HSE06-D3(BJ) on r2SCAN+rVV10 geometries gives an antiparallel bilayer of WSi2N4 on MoSi2N4 sliding from AbBcBbA BaAcAaB to AbBcBbA CbBaBbC stacking (sites lettered from the bottom, anions in capitals, strained to a common lattice) (remark: not checked against measurements) a change in the vacuum-to-vacuum electric potential difference, top minus bottom of 0.3 mV and a switchable P_2D (half the absolute change in vertical dipole per area) of 0.001 pC/m.
PBEsol gives pseudomorphic Ta on bare θ-TaN(0001), ending in Ta (remark: the same calculation in r2SCAN+rVV10 missed its lab check on wetting) an energy cost per film atom of growing monolayer 1 from strain-free bulk metal (negative when wetting is favoured) of -0.16 eV, an energy per atom to add ML 2, referenced to strain-free bulk metal of 0.09 eV, an energy per atom to add ML 3, referenced to strain-free bulk metal of 0.11 eV, an excess surface energy of the monolayer-covered substrate over the bare substrate, bulk-metal reference of -0.34 J/m2 and a first-layer binding energy per atom with respect to isolated gas-phase atoms (positive if bound) of 9.09 eV.
scalar-relativistic CCSD(T) gives a pair of neutral S and Mn atoms in vacuum (lowest electronic state found, classical scattering by the repulsive part of the potential, by centre-of-mass energy) (remark: not checked against measurements) a MTCS at 100 eV of 3.02 Å², a MTCS at 300 eV of 1.81 Å², a MTCS at 1000 eV of 0.900 Å² and a MTCS at 3000 eV of 0.413 Å².
one-shot HSE06 on r2SCAN+rVV10 orbitals and geometries gives a (11-20) slab in vacuum with 10 cation layers cleaved from bulk wurtzite AlN (space group P6_3mc) (with 1 NH3 taken up on each face per 27 Å² cell) (remark: not checked against measurements) an E_surf (mean of both faces, relative to the crystal and free NH3 at 0 K) of 1.4 J/m2, an excess energy over bulk wurtzite (space group P63mc) and isolated NH3 at 0 K of 225.6 meV per cation and a reaction energy per NH3 taken up by the bare film (negative if exothermic) of -1.831 eV.
harmonic transition-state theory on RPBE//rev-vdW-DF2 gives the reaction Ru(cyclo[C(C(CH3)2)CHCHC(CH3)CHCH])* → Ru* + cyclo[C(C(CH3)2)CHCHC(CH3)CHCH]* on Ru(0001) (remark: the barrier may be too low, as DFT didn't follow the whole path) a log₁₀ of the forward rate constant kf (s⁻¹) at 200 °C of 5.6, a log₁₀ of the forward rate constant kf (s⁻¹) at 300 °C of 6.7, a log₁₀ of the forward rate constant kf (s⁻¹) at 400 °C of 7.4 and a log10 of the reverse rate coefficient in s⁻¹ per surface site at 300 °C, for unit coverages of the reacting species of 4.5.
rev-vdW-DF2 with HSE06 band edges predicts that Mg(Al) in zinc-blende aluminum arsenide (F-43m) (with the pure elements as reservoirs) (remark: not checked against measurements) has a defect formation energy with EF halfway between the VBM and CBM of 0.45 eV and a stable charge state q at midgap EF of -1 e.
LDA on r2SCAN+rVV10 geometries gives Hf-for-Al substitution at the (10-10) 180° domain wall of wurtzite-structure AlN (the zigzag inversion boundary IDB*, charge +1, one defect per 93 Å² of wall) (remark: not checked against measurements; uncorrected for its images' field, which can attract the wall) an E_bind (defect–wall, positive when attractive) of 0.032 eV and an absolute energy difference between the two domains of 0.000 eV.
scalar-relativistic LDA predicts that a pair of neutral I and Ba atoms in vacuum (lowest electronic state found, relative to the separate atoms) (remark: not checked against measurements) has an interaction energy at a separation of 0.35 Å of 10444.8 eV, an interaction energy at a separation of 0.4 Å of 7252.7 eV, an interaction energy at a separation of 0.45 Å of 5189.5 eV, an interaction energy at a separation of 0.5 Å of 3790.0 eV, an interaction energy at a separation of 0.6 Å of 2078.3 eV and an interaction energy at a separation of 0.7 Å of 1256.3 eV.
PBE0-D3(BJ)//ωB97X-D3(BJ) gives the gas-phase ion-pair formation e⁻ + GeHMe2Cl → GeHMeCl⁺ + CH3⁻ + e⁻ (remark: not checked against measurements) a thermochemical reaction threshold ΔE(0 K) of 10.80 eV.
HSE06-D3//r2SCAN+rVV10 gives O adatom on amorphous Al2O3 with 7.2 OH/nm² (coverage 0.90 per nm², reacted: O2H (with OH from the surface, on Al)) (remark: not checked against measurements; one small patch, and a learned potential made the glass; the surface is metastable, as it has a lower form; other products may be lower) an energy change on reactive adsorption of the gas-phase molecule (negative if exothermic) of -1.76 eV.
r2SCAN+rVV10 gives the reaction GeH4(g) + H* → GeH3* + H2(g) (exchange with a surface group; the molecule's Ge atom gives one of its own H atoms to the leaving group, and takes the surface's) at a surface Si atom on H-covered Si(001)-2×1, strained by −1.5% in its plane (2.29 nm² cell) a length of the newly formed Ge-Si bond in the product of 2.37 Å and a length of the newly formed Ge-H bond in the product of 1.53 Å.
B3LYP-D4/C-PCM with no outer waters gives aqueous-phase [Ru(C5H8NO4)(OH)(H2O)3]+ (octahedral, doublet, ligand bound by 1 amine N and 1 carboxyl O, protonated at carboxyl O; ligand, in any protonation state: L-glutamate) a bond length r(Ru–O) to the ligand's carboxyl group of 2.001 Å, a Ru–N(amine) distance of 2.061 Å, a length of the Ru–O(H) bond of 1.935 Å, a shortest Ru–O(water) distance of 2.112 Å and a max. ruthenium–water bond length r(Ru–Ow) of 2.162 Å.
scalar-relativistic r2SCAN predicts that a pair of neutral V and Rb atoms in vacuum (lowest electronic state found, relative to the separate atoms) (remark: not checked against measurements) has an interaction energy at a separation of 0.25 Å of 8977.7 eV, an interaction energy at a separation of 0.3 Å of 5906.3 eV, an interaction energy at a separation of 0.35 Å of 4071.9 eV, an interaction energy at a separation of 0.4 Å of 2782.5 eV, an interaction energy at a separation of 0.45 Å of 1966.9 eV and an interaction energy at a separation of 0.5 Å of 1439.3 eV.
r2SCAN-D4/SMD//B3LYP-D4 with 12 explicit outer waters predicts that the complexation equilibrium [Cu(H2O)4]⁺ + C5H7O2⁻ ⇄ [Cu(C5H7O2)(H2O)] + 3 H2O in water (ligand, in any protonation state: acetylacetonate) (remark: the same calculation in ωB97M-V/SMD missed its lab check; the method's mean absolute error on like measurements is 1.9 log units) has a log10 of the association constant at 25 °C of 7.9.
r2SCAN-D4//ωB97X-D3(BJ) gives the gas-phase dissociative ionization e⁻ + SnCl4(thf) → SnCl3(thf)⁺ + Cl + 2 e⁻ (thf: tetrahydrofuran) (remark: not checked against measurements) a thermochemical reaction threshold ΔE(0 K) of 10.21 eV.
one-shot HSE06 on r2SCAN+rVV10 orbitals and geometries predicts that a free-standing (100) film of 6 cation layers cut from polar orthorhombic (Pca21) ZrO2 (polar axis c, 1×2 cell, bare, doped with 1 Al for Zr and 1 interstitial H per 51 Å² cell, dopants in the middle layers) (remark: not checked against measurements; the doped film is only metastable; the k-mesh can miss a band edge) has an ionisation energy on the higher-vacuum-level side of 8.35 eV, a surface ionization potential on the side where the vacuum level lies lower of 8.28 eV, an electron affinity (EA) at the higher-vacuum-level face of 3.13 eV, an electron affinity of the surface with the lower vacuum level of 3.06 eV and a theoretical band-gap energy (counting any surface states) of 5.2 eV.